Calculated properties

Crystal; Space group; Theory; Volume [Å³ per atom]
Au3AlRh2S6 (gold aluminum rhodium sulfide); No. 12; r2SCAN meta-GGA; 19.0